Calculated properties

When Rh on Ce's site in ceria (CeO2) (space group Fm-3m) is calculated with DD-RSH-CAM, the emission linewidth at 300 K for hole capture by the -2 charge state is 0.57 eV.
We ran r2SCAN on a Ga atom (bonded to 4 O; 3.89 Å from the defect) at an O vacancy (charge +2; the missing O was bonded to 2 In and 2 Ga; nearest metals Ga at 1.7 Å, Ga at 2.2 Å, In at 2.5 Å, In at 2.9 Å and Ga at 3.1 Å) in amorphous In-Ga oxide (In:Ga = 1:5) (remark: such values missed their lab check; a learned potential made the glass; includes a lasting rearrangement of the glass) and found that its C_Q(⁷¹Ga) is 19.4 MHz and its quadrupole asymmetry parameter η is 0.81.
When an O atom (bonded to 3 In and 1 Zn; 2.54 Å from the defect) at an O vacancy holding one H (charge -1; as H on metal; the missing O was bonded to 1 In, 1 Ga and 2 Zn; nearest metals Ga at 1.7 Å, Zn at 1.9 Å, In at 2.1 Å, Zn at 2.2 Å and Zn at 3.4 Å) in InGaZnO4 quenched into the amorphous state at 270 K ps⁻¹ is calculated with r2SCAN (remark: such values missed their lab check; a learned potential made the glass; metals trap two of the electrons, and in HSE06 such forms are almost never as stable as charge +1), the nuclear quadrupole coupling constant C_Q of ¹⁷O is -2.35 MHz and the quadrupole asymmetry parameter η is 0.34.
We ran r²SCAN+rVV10 on O3 on a clean Ge(111) slab with a (2×2) adatom–rest-atom structure (coverage 0.60 per nm², intact) (remark: at best metastable, as a reacted form is lower in r2SCAN+rVV10; a bond of the surface opens) and found that its surface deformation energy is 1.45 eV, its E_def(adsorbate) is 1.43 eV, its interaction energy of the strained adsorbate and surface in the distortion/interaction analysis is -5.80 eV, its non-local van der Waals contribution to the adsorption energy is -0.18 eV, its change in zero-point vibrational energy on adsorption is 0.03 eV and its highest harmonic wavenumber of the adsorbate is 842 cm-1.
When Ga on Zr's site next to La on Zr's site in monoclinic ZrO2 (space group P21/c) (charge -1, spin 1/2, about C1 symmetry, nucleus: Zr with 7 O at 2.02 to 2.34 Å, 2.14 Å from the atom with the most spin) is calculated with HSE06 (remark: this charge is never the stable one), the C_Q(⁹¹Zr) is -28.2 MHz, the η is 0.25, the atomic spin population (Voronoi partitioning) is -0.002 electrons, the atomic s spin population ρ_s (PAW sphere) is -0.001 electrons and the d contribution to the site's PAW-sphere spin magnetisation is -0.002 electrons.
When Nb on W's site next to interstitial H in 2H-WS2 (space group P63/mmc) (2H polytype, at the measured lattice, charge 0, atom: W with 1 H at 1.84 Å and 6 S at 2.39 to 2.44 Å, 1.8 Å from the defect) is calculated with PBEsol ΔSCF on r²SCAN geometries (remark: such values missed their lab check, which had only other elements), the change in tungsten 4f binding energy from its perfect-crystal value is 0.32 eV.
When gaseous Cr(CO)4(PH3) (name: tetracarbonyl(phosphine)chromium) is calculated with PBE0-D3(BJ)//ωB97X-D3(BJ) (remark: not checked against measurements; the double hybrid and the other functionals disagree; a ground state's spin is unsure), the first adiabatic ionization energy is 7.17 eV.
When the aqueous conversion of [Cd(C2H3O2)2(H2O)3] (distorted octahedral, singlet, ligand bound by 3 carboxyl O) to [Cd(C2H3O2)2(H2O)2] (octahedral, singlet, ligand bound by 4 carboxyl O) (balanced by liquid water; ligand, in any protonation state: acetate) is calculated with r²SCAN-D4/SMD//B3LYP-D4 with no outer waters (remark: not checked against measurements), the standard Gibbs free energy change at 25 °C is -0.6 kJ/mol.
We ran r²SCAN+rVV10 with HSE06 band edges on interstitial Ru in orthorhombic Sb2Se3 (space group Pnma) (remark: a lower state may be missing; such peaks were too low in GaN) and found that its luminescence band maximum for radiative capture of a hole by the defect with charge -2 is 0.47 eV.
We ran r²SCAN with semicore states on an O atom (bonded to 3 Ga at 1.84 to 1.93 Å) (the lower in coupling of 2 such) in amorphous gallium-zinc oxide (2:1 Ga:Zn) (defect-free, quenched sample 5) (remark: such values missed their lab check; a learned potential made the glass) and found that its nuclear quadrupole coupling constant C_Q of ¹⁷O is 5.33 MHz.
We ran r²SCAN+rVV10 on polar orthorhombic (Pca21) HfO2 with Sc on 3.12% of the cation sites and P on 3.12% of the cation sites (stress-free, one quasi-random Hf30ScPO64 cell) and found that its effective coordination of O atoms is 3.2 and its mean bond distance of O to its bonded neighbours is 2.088 Å.
When gaseous Y(OH)3 (name: trihydroxoyttrium) is calculated with binary-encounter-Bethe (BEB) theory on G0W0 levels//ωB97X-D3(BJ) (remark: not checked against measurements), the electron-impact total ionization cross section (TICS) at 12 eV is 0.448 Å², the electron-impact total ionization cross section (TICS) at 15 eV is 1.80 Å², the electron-impact total ionization cross section (TICS) at 20 eV is 4.11 Å², the electron-impact total ionization cross section (TICS) at 30 eV is 7.12 Å², the electron-impact total ionization cross section (TICS) at 50 eV is 10.1 Å² and the electron-impact total ionization cross section (TICS) at 70 eV is 11.0 Å².